Computed values

Within r2SCAN+rVV10, the Ru(0001)/LaScO3(001) interface is found to have an interfacial separation of 1.72 angstrom.
Within r2SCAN+rVV10, the W(110)/corundum-type Ga2O3(0001) interface is found to have an interfacial separation of 2.02 angstrom.
Within r2SCAN+rVV10, Mo(110) on LiYF4(112) (scheelite structure) is found to have an interfacial separation of 2.02 angstrom.
the Au(001)/BaO(110) interface was studied in r2SCAN+rVV10, where its interfacial separation equals 2.68 angstrom.